formula	symmetry	system	method	max. Γ phonon freq. (computed cell) [1/cm]
Rb2ZrI3Br3	R3m	1 + 1 superlattice	PET-OMat-S (machine-learned potential)	206.1
Th2CuAgAsPO2	Pmm2	1 + 1 superlattice	SevenNet-l3i5 (machine-learned potential)	394.1
KNaNbCl2Br4	Cm	1 + 1 superlattice	SevenNet-0 (machine-learned potential)	296.5
PbSiGe6C2	Imm2	1 + 1 superlattice	SevenNet-l3i5 (machine-learned potential)	561.4
BaSrAu3Al4As	Pmm2	1 + 1 superlattice	PET-OMat-S (machine-learned potential)	286.0
Mo2CoCu	Pmm2	-	PET-OMat-S (machine-learned potential)	262.5
WNiRh	Amm2	1 + 1 superlattice	SevenNet-0 (machine-learned potential)	218.9
AgCuAuI2Br2	C2	1 + 1 superlattice	MACE-MPA-0 (machine-learned potential)	159.6
TiWSi2O8	Imm2	1 + 1 superlattice	PET-OMat-S (machine-learned potential)	878.6
LaYPt4Ga4	P4mm	1 + 1 superlattice	SevenNet-0 (machine-learned potential)	229.2
ordered Sn0.5Ge0.5O2	I-4m2	1 + 1 superlattice	GGA-PBEsol	782.5